Simulation summary

the reaction Ru(acac)(CO)* → Ru(acac)* + CO* on Ru(10-15), acac: acetylacetonate
functional: RPBE//rev-vdW-DF2
remark: the top lies below the separated reactants or products
activation barrier from the adsorbed reactant: 0.13 eV

gas-phase reaction InH2(tBu) → InH + isobutane
functional: CCSD(T)//PBE0-D3(BJ)
remark: not checked against measurements
reaction enthalpy at 298 K: -46.9 kJ/mol

Hf$_{0.5}$Zr$_{0.5}$O$_{2}$:Ni (Pca2₁, 6.25% cation-site substitution, 3.12% of O sites vacant for charge balance), stress-free, one quasi-random Hf15Zr15Ni2O62 cell, uniform polarization reversal with the polar and spacer layers swapping roles
functional: HSE06 on r2SCAN+rVV10 geometries
computed band gap (at the transition state): 4.41 eV

aqueous conversion of [MnF5]²⁻ (square pyramidal, quintet) to [MnF5(H2O)]²⁻ (octahedral, quintet), balanced by liquid water
functional: PBE0-D3(BJ)/SMD//B3LYP-D4 with no outer waters
remark: not checked against measurements
standard Gibbs energy change at 25 °C: 11.2 kJ/mol

gas-phase dissociative ionization e⁻ + TiEtCl3 → TiCl3⁺ + C2H5 + 2 e⁻
functional: PBE0-D3(BJ)//ωB97X-D3(BJ)
remark: not checked against measurements
thermochemical threshold energy at 0 K: 11.01 eV

amorphous In-Zn-O with In:Zn = 1:1, O atom (bonded to 3 Zn; to 1 In and 3 Zn without the defect; 3.11 Å from the defect) at interstitial H (charge -1; as a hydroxyl; nearest metals Zn at 2.7 Å, In at 2.7 Å, In at 2.8 Å, Zn at 2.8 Å and In at 3.0 Å)
functional: LAK on r2SCAN geometries
remark: such values missed their lab check; a learned potential made the glass; it may ionize in a larger cell; metals trap two of the electrons, and in HSE06 such forms are almost never as stable as charge +1; includes a lasting rearrangement of the glass
quadrupole coupling C_Q of ¹⁷O: 3.21 MHz

hydroxyl-covered monoclinic HfO$_{2}$($\bar{1}$11) with OH densities of 2.3 nm⁻² (terminal) and 2.3 nm⁻² (bridging), O atom (bonded to Mo) of intact adsorbed MoOCl4, coverage 0.76 per nm²
functional: HSE06 ΔSCF on r2SCAN+rVV10 geometries
remark: not checked against measurements; partly dissociated, with a bond stretched by over 18%; a bond of the surface opens; less sure, as electrons probably drifted into a level that the hole pulls down
core-level O 1s binding-energy shift (relative to O bonded to Mo in gaseous MoOCl4): -2.29 eV

decomposition Si$_{3}$H$_{8}$* → SiH$_{3}$SiH$_{2}$SiH$_{2}$* + H* over Si-terminated IrSi(011), indexed with b < a < c
functional: RPBE//rev-vdW-DF2
remark: not checked against measurements; an adsorbate has partly split
reaction energy (each species adsorbed separately): -1.82 eV

dissociation of gaseous YOCl⁺ into YO and Cl⁺
functional: ωB97M-V//ωB97X-D3(BJ)
remark: not checked against measurements
dissociation energy at 0 K: 8.98 eV

Cl-covered Si(001)-2×1, reaction PH3(g) + Cl* → PH2* + HCl(g) (exchange with a surface group; the two bonds swap partners) at a surface Si atom, 2.36 nm² cell
functional: transition-state theory on ωB97M-V//r2SCAN+rVV10 with a CCSD(T) cluster correction
remark: not checked against measurements
log10 of the rate of crossing the barrier in s⁻¹ (from the gas at 1 Torr, per free site, 400 °C): -5.2
log10 of the rate of crossing the barrier in s⁻¹ (from the gas at 1 Torr, per free site, 600 °C): -3.4
log10 of the rate of crossing the barrier in s⁻¹ (from the gas at 1 Torr, per free site, 800 °C): -2.3
log10 of the rate of crossing the barrier in s⁻¹ (from the gas at 1 Torr, per free site, 1000 °C): -1.4

gaseous PtF4, name: platinum tetrafluoride
functional: ωB97M-V//ωB97X-D3(BJ)
ground-state spin multiplicity: 3

reaction Pt(CO)$_{2}$(PH$_{3}$)(g) + e⁻ → Pt(CO)$_{2}$(g) + PH$_{3}$⁺(g) + 2e⁻
functional: B2GP-PLYP-D3(BJ)//ωB97X-D3(BJ)
remark: not checked against measurements
thermochemical threshold energy at 0 K: 10.67 eV

monoclinic ZrO$_{2}$ (space group P2$_{1}$/c), ruthenium on the zirconium site, net spin 3 μB at charge +1 and 2 μB at charge 0
functional: DD-r2SCAN
remark: the host also self-traps holes; such values missed their lab check
vertical emission energy if radiative (hole capture at charge 0): 1.45 eV
vertical photoionization energy (hole release from charge +1): 3.15 eV

amorphous indium gallium zinc oxide with an atomic ratio of In:Ga:Zn = 2:1:2, O atom (bonded to 3 In and 1 Zn; 2.94 Å from the defect) at interstitial H (charge -1; as a hydroxyl; nearest metals In at 2.6 Å, Zn at 2.7 Å, In at 2.7 Å, In at 2.7 Å and In at 2.8 Å)
functional: DFT (r2SCAN)
remark: such values missed their lab check; a learned potential made the glass; it may ionize in a larger cell; metals trap two of the electrons, and in HSE06 such forms are almost never as stable as charge +1; includes a lasting rearrangement of the glass
quadrupole coupling C_Q of ¹⁷O: 2.09 MHz
field-gradient asymmetry η: 0.69

4H-SiC (space group P6$_{3}$mc), selenium on the carbon site, 4H polytype, hexagonal (h) C site, neutral
functional: HSE06 (partly with r2SCAN force constants) + T-matrix
remark: not checked against measurements; from a small supercell, whose images affect the defect strongly
resonant phonon-scattering frequency: 5.3 THz

atomic F adsorbed on fluorinated α-Al2O3(1-102), with 8.2 terminal F and 8.2 bridging F per nm², coverage 0.82 per nm²
functional: r2SCAN+rVV10
remark: the gap nearly closes, so it's sensitive to the cell and method; the clean slab may have lower forms; the surface is metastable, as it has a lower form; a bond of the surface opens
shortest bond from adsorbate F to surface Al: 1.63 Å

Ca2Pd2Cd (space group Immm), r2SCAN structure, axes a < b < c
functional: r2SCAN+SOC + Boltzmann transport with a constant relaxation time
remark: the same calculation in r2SCAN missed its lab check on Hall coefficients for a constant mean free path
ordinary weak-field Hall coefficient at 295 K (negative if electron-like) (field along a): -1.30 ×10⁻¹⁰ m³/C
ordinary weak-field Hall coefficient at 295 K (negative if electron-like) (field along b): -1.08 ×10⁻¹⁰ m³/C
ordinary weak-field Hall coefficient at 295 K (negative if electron-like) (field along c): -1.67 ×10⁻¹⁰ m³/C
ordinary weak-field Hall coefficient at 295 K (negative if electron-like) (averaged over directions): -1.35 ×10⁻¹⁰ m³/C

antipolar orthorhombic (Pbca) ZrO2 with Lu on 6.25% of the cation sites and Nb on 6.25% of the cation sites, stress-free, one quasi-random Zr28Lu2Nb2O64 cell
functional: DFT (LDA)
remark: not checked against measurements
shortest edge of the pseudocubic cell: 4.985 Å
middle edge of the pseudocubic cell: 5.032 Å
longest edge of the pseudocubic cell: 5.208 Å

bixbyite Y$_{2}$O$_{3}$, hafnium on the yttrium site, in its lowest form at each charge
functional: hybrid DFT (HSE06)
remark: its two charges lie on unlike sites or axes; not checked against measurements
transition level above valence band (+1/0): 5.20 eV
pressure coefficient of the transition level's height above the valence band (+1/0): 19 meV/GPa
pressure coefficient of the transition level's depth below the conduction band (+1/0): 10 meV/GPa

amorphous In-Ga-Zn oxide (In:Ga:Zn = 1:1:2), Zn atom (bonded to 3 O and 1 H; to 4 O without the defect; 1.72 Å from the defect) at interstitial H (charge -1; as H on metal; nearest metals Zn at 1.7 Å, Zn at 1.7 Å, Zn at 2.7 Å, In at 2.9 Å and Zn at 3.0 Å)
functional: DFT (r2SCAN)
remark: such values missed their lab check; a learned potential made the glass; usually not the lowest form at this charge; the sign means little, as η is near 1
quadrupole coupling C_Q of ⁶⁷Zn: -16.0 MHz
field-gradient asymmetry η: 0.97

amorphous In-Ga-Zn oxide (In:Ga:Zn = 5:1:6), In atom (bonded to 4 O; 3.19 Å from the defect) at an O vacancy holding two H (charge 0; as two H on metals; the missing O was bonded to 2 In and 1 Ga; nearest metals Ga at 1.8 Å, In at 2.1 Å, Zn at 3.0 Å, In at 3.2 Å and Zn at 3.4 Å)
functional: HSE06 on r2SCAN geometries
remark: such values missed their lab check, which had only other elements; a learned potential made the glass; includes a lasting rearrangement of the glass
quadrupole coupling C_Q of ¹¹⁵In: -189 MHz

Al$_{5}$W (space group P6$_{3}$22), tungsten on the aluminum site, the 2b Al site
functional: LAK + defect scattering theory
remark: not checked against measurements; only the initial slope, as a whole at.% may add far less
residual resistivity in the dilute limit (averaged over directions): 50.9 μΩ cm per at.%

HfO$_{2}$/SiO$_{2}$/Si$_{0.5}$Ge$_{0.5}$(001) (channel strained to Si), Si atom (bonded to 1 O at 1.64 Å and 3 Si at 2.32 to 2.43 Å; 0.6 Å into the Si0.5Ge0.5 from the Si0.5Ge0.5/SiO2 interface at the channel's lower face) in a stack
functional: HSE06 ΔSCF
remark: atoms' shifts narrowly missed their lab check; one small model of the interface; the alloy is an ordered stand-in; the frozen core made Si's shifts 12% too large in test molecules
core-level Si 2p binding-energy shift (relative to the mean line inside the Si0.5Ge0.5): 0.88 eV

the reaction Mo((CH3)3CN)2(N(CH3)2)2(g) + 4 O3(g) → Mo(s) + 12 CO(g) + 15 H2(g) + 2 N2(g)
functional: optB88-vdW//rev-vdW-DF2
remark: this method missed its lab check, putting depositions too far uphill
electronic reaction energy: -9.53 eV
reaction free energy with each gas at 1 bar (200 °C): -28.92 eV
reaction free energy with each gas at 1 bar (300 °C): -32.21 eV
reaction free energy with each gas at 1 bar (400 °C): -35.52 eV

interstitial Na in amorphous MgSiO$_{3}$, Fermi level at mid-gap
functional: HSE06 on r2SCAN geometries
remark: not checked against measurements; a learned potential made the glass
most stable charge state: 1 e

gas-phase reaction WOBr3 → WBr3 + O
functional: a collision-limit estimate on ωB97M(2)//PBE0-D3(BJ) with Lindemann falloff
remark: not checked against measurements
log10 of an upper bound on the rate constant in s⁻¹ (300 °C, in 100 Pa of N2): -46.8

the gas-phase dissociative electron attachment e⁻ + SbFCl → SbF + Cl⁻
functional: r2SCAN-D4//ωB97X-D3(BJ)
remark: not checked against measurements
thermochemical threshold energy at 0 K: -0.18 eV

solution-phase equilibrium [NbOF$_{2}$(OH)$_{2}$(H$_{2}$O)]⁻ ⇄ [NbOF$_{2}$(OH)$_{3}$]²⁻ + H⁺ (solvent: water)
functional: ωB97M-V/C-PCM//B3LYP-D4 with no outer waters and a literature proton hydration energy
remark: the same calculation in ωB97M-V/SMD missed its lab check
pKa at 25 °C: 13.0

chlorine incorporated in place of oxygen in an amorphous oxide of In, Ga and Zn in the atomic ratio 2:3:1, at an O site originally bonded to Ga at 1.83 Å, In at 2.01 Å, In at 2.33 Å
functional: HISS
remark: a learned potential made the glass; not checked against measurements; one site in one model
reaction energy of filling the O vacancy (negative if favourable) (from ½Cl2, charge 0 when empty and +1 when filled, Fermi level at the conduction band minimum): -0.20 eV
reaction energy of filling the O vacancy (negative if favourable) (from ½Cl2, charge +2 when empty and +1 when filled, Fermi level at the conduction band minimum): -2.66 eV

(101) surface of α-cristobalite SiO$_{2}$ with a single-silanol density of 4.9 nm⁻², etch step (*O)SiF3 + HF(g) → *OH + SiF4(g) (HF breaking the last Si-O back bond), 1.63 nm² cell
functional: r2SCAN+rVV10
Si-F distance at the transition state (a bond that the reaction forms): 1.86 Å
O-H distance at the transition state (a bond that the reaction forms): 1.18 Å
F-H distance at the transition state (a bond that the reaction breaks): 1.20 Å
Si-O distance at the transition state (a bond that the reaction breaks): 1.73 Å
lower bound on the transition state's imaginary frequency: 792 cm-1

InGaZnO$_{4}$ (space group P2/m), zinc on the gallium site, Ga and Zn ordered in rows, charge 0, spin 1/2, about Cs symmetry, nucleus: O with 1 Zn at 2.00 Å and 3 In at 2.16 to 2.17 Å, 2.89 Å from the atom with the most spin, mean of 2 alike
functional: DD-PBE0 on HSE06 geometries
remark: the sign means little, as η is near 1
quadrupole coupling eQVzz/h of ¹⁷O: -0.55 MHz

bare C54-TiSi2(001), inhibitor layer of acetic acid (bound by AcOH → C2H3O2* + H*), 1.57 nm² cell
functional: optB88-vdW//r2SCAN+rVV10
remark: r2SCAN+rVV10 missed its lab check on layers' densities and losses; the slab has a lower form
saturation coverage (until sites run out or further molecules gain over 1.5 eV less than the first): 3.8 molecules per nm²